First-principles data

| Compound | Case | Functional | Remark | Molecular adsorption energy (negative if bound) [eV] |
|---|---|---|---|---|
| clean ruthenium (0001) surface | MoO2Cl2 adsorbed on a full inhibitor layer of 3-hexyne (bound by hexyne → C6H9* + ½ H2; 3.2 per nm²), cell footprint 1.57 nm² | optB88-vdW//r2SCAN+rVV10 | not checked against measurements | -0.72 |
| dehydrated amorphous SiO2 with 1.4 free OH groups per nm² and strained, exposed Si atoms | SiCl4 adsorbed, cell footprint 1.45 nm² | optB88-vdW//r2SCAN+rVV10 | not checked against measurements; one patch of a glass that a learned potential made; the slab has a lower form | -0.73 |
| clean tungsten (110) surface | HfCl4 adsorbed on a full inhibitor layer of N,N-dimethylaniline (bound by PhNMe2 → C8H10N* + ½ H2; 2.0 per nm²), less one molecule per cell,, cell footprint 1.48 nm² | rev-vdW-DF2//r2SCAN+rVV10 | not checked against measurements | -3.16 |
| clean, unfunctionalized surface of amorphous HfO2 | RuO4 adsorbed, cell footprint 1.19 nm² | r2SCAN+rVV10 | one patch of a glass that a learned potential made | -1.51 |
| amorphous Si3N4 with 4.3 NH2 and 4.3 NH per nm² | H2 adsorbed on a full inhibitor layer of benzotriazole (bound by benzotriazole + NH2* → C6H4N3* + NH3; 3.4 per nm²), 1.16 nm² cell | ωB97M-V//r2SCAN+rVV10 | r2SCAN+rVV10 missed its lab check on layers' densities and losses; one patch of a glass that a learned potential made; the slab has a lower form | -0.17 |
| bare Cu(111) | HfCl4 adsorbed on a full inhibitor layer of benzotriazole (bound by benzotriazole → C6H4N3* + ½ H2; 4.7 per nm²), less one molecule per cell,, 1.48 nm² cell | optB88-vdW//r2SCAN+rVV10 | not checked against measurements; the inhibitors move aside, over an unknown barrier | -1.32 |
| amorphous Al2O3 with 7.2 OH/nm² | tetrakis(ethylmethylamido)hafnium adsorbed, cell footprint 2.22 nm² | optB88-vdW//r2SCAN+rVV10 | not checked against measurements; includes a surface proton's move; one patch of a glass that a learned potential made; the slab has a lower form | -1.77 |
| bare TiN(100) | tetrakis(dimethylamido)hafnium adsorbed on a full inhibitor layer of butylphosphonic acid (bound by BuPO3H2 → PC4H10O3* + ½ H2; 5.6 per nm²), less one molecule per cell,, 1.78 nm² cell | rev-vdW-DF2//r2SCAN+rVV10 | not checked against measurements | -0.51 |
| clean molybdenum (110) surface | acetylacetone (enol) adsorbed, cell footprint 1.12 nm² | r2SCAN+rVV10 | - | -2.92 |